Computed values

PBEsol + SOC predicts that CaIrSn2 (Cmcm) has a λ of 0.32, a relative contribution of the three lowest phonon branches to λ of 24 %, a superconducting critical temperature Tc of 0.00 K, a superconducting critical temperature Tc (anisotropic calculation) of 0.00 K, a γ (with electron-phonon mass enhancement) of 5.0 mJ/(K² mol of formula units) and a N_↑(EF) + N_↓(EF) of 0.40 per eV per atom.